1. HfZrTiN3 in P3m1, (11-20) surface, 4.7 Å film: r2SCAN meta-GGA mean nearest-neighbor separation 2.125 Å, film thickness t from the outermost nuclear positions 3.085 Å, min. internuclear distance 2.052 Å